Computed values

SnZr3B (space group No. 63) by DFT (r2SCAN) → absorption cross section per particle volume (C_abs/V) for a small sphere immersed in water, 400 to 700 nm 14 μm²/μm³, absorption cross section per particle volume (C_abs/V) for a small sphere immersed in water, 700 to 1350 nm 6.4 μm²/μm³
GaRu2Sc (space group No. 123) by DFT (r2SCAN) → absorption cross section per particle volume (C_abs/V) for a small sphere immersed in water, 400 to 700 nm 15 μm²/μm³, absorption cross section per particle volume (C_abs/V) for a small sphere immersed in water, 700 to 1350 nm 7.4 μm²/μm³
InCa2SrN (space group No. 123) by r2SCAN+rVV10 → absorption cross section per particle volume (C_abs/V) for a small sphere immersed in water, 400 to 700 nm 17 μm²/μm³, absorption cross section per particle volume (C_abs/V) for a small sphere immersed in water, 700 to 1350 nm 14 μm²/μm³
Rh6Mg5Y (space group No. 65) by DFT (r2SCAN) → absorption cross section per particle volume (C_abs/V) for a small sphere immersed in water, 400 to 700 nm 23 μm²/μm³, absorption cross section per particle volume (C_abs/V) for a small sphere immersed in water, 700 to 1350 nm 6.4 μm²/μm³
MgCu (space group R-3m) by DFT (r2SCAN) → absorption cross section per particle volume (C_abs/V) for a small sphere immersed in water, 400 to 700 nm 19 μm²/μm³, absorption cross section per particle volume (C_abs/V) for a small sphere immersed in water, 700 to 1350 nm 2.8 μm²/μm³
InZn4Au5 (space group No. 123) by DFT (r2SCAN) → absorption cross section per particle volume (C_abs/V) for a small sphere immersed in water, 400 to 700 nm 9.7 μm²/μm³, absorption cross section per particle volume (C_abs/V) for a small sphere immersed in water, 700 to 1350 nm 2.4 μm²/μm³
Sc4SiSe3 (space group No. 139) by DFT (r2SCAN) → absorption cross section per particle volume (C_abs/V) for a small sphere immersed in water, 400 to 700 nm 17 μm²/μm³, absorption cross section per particle volume (C_abs/V) for a small sphere immersed in water, 700 to 1350 nm 14 μm²/μm³
Tc3Nb2Zr (space group No. 123) by DFT (r2SCAN) → absorption cross section per particle volume (C_abs/V) for a small sphere immersed in water, 400 to 700 nm 7.1 μm²/μm³, absorption cross section per particle volume (C_abs/V) for a small sphere immersed in water, 700 to 1350 nm 4.2 μm²/μm³
AlPdSc (space group No. 189) by DFT (r2SCAN) → absorption cross section per particle volume (C_abs/V) for a small sphere immersed in water, 400 to 700 nm 18 μm²/μm³, absorption cross section per particle volume (C_abs/V) for a small sphere immersed in water, 700 to 1350 nm 4.9 μm²/μm³
Ga2CuRh4Sc (space group No. 123) by DFT (r2SCAN) → absorption cross section per particle volume (C_abs/V) for a small sphere immersed in water, 400 to 700 nm 13 μm²/μm³, absorption cross section per particle volume (C_abs/V) for a small sphere immersed in water, 700 to 1350 nm 5.4 μm²/μm³
SnLa2Ge (space group No. 11) by DFT (r2SCAN) → absorption cross section per particle volume (C_abs/V) for a small sphere immersed in water, 400 to 700 nm 13 μm²/μm³, absorption cross section per particle volume (C_abs/V) for a small sphere immersed in water, 700 to 1350 nm 5.6 μm²/μm³
In8PtY2 (space group No. 123) by DFT (r2SCAN) → absorption cross section per particle volume (C_abs/V) for a small sphere immersed in water, 400 to 700 nm 13 μm²/μm³, absorption cross section per particle volume (C_abs/V) for a small sphere immersed in water, 700 to 1350 nm 4.1 μm²/μm³